Computed values

compound  case  method  remark  ¹⁷O C_Q [MHz]  asymmetry parameter of the nuclear quadrupole interaction
low-density a-InGaZnO₄ model with ρ = 4.75 g·cm⁻³  O atom (neighbours Ga at 1.79 Å (which has 4 O), Ga at 1.80 Å (3 O); 2.81 Å from the defect) at an O vacancy holding one H (charge -1; as H on metal; the missing O was bonded to 2 In, 1 Ga and 1 Zn; nearest metals Ga at 1.7 Å, Zn at 2.6 Å, In at 2.6 Å, In at 3.0 Å and Zn at 3.4 Å)  LAK on r2SCAN geometries  such values missed their lab check; a learned potential made the glass; it may ionize in a larger cell; metals trap two of the electrons, and in HSE06 such forms are almost never as stable as charge +1; includes a lasting rearrangement of the glass  -6.06  0.61